Calculated properties

Q: What does rev-vdW-DF2 give for CH3I adsorbed on Si-terminated Mo3Si(110)?
A: The shortest bond from adsorbate I to surface Mo is 2.88 Å, the C-H bond length within the adsorbate is 1.09 Å and the C-I bond length within the adsorbate is 2.18 Å.

Task: estimate the rev-vdW-DF2 result for HI adsorbed on Mo(321).
Answer: shortest bond from adsorbate I to surface Mo 2.86 Å and I-H bond length within the adsorbate 1.73 Å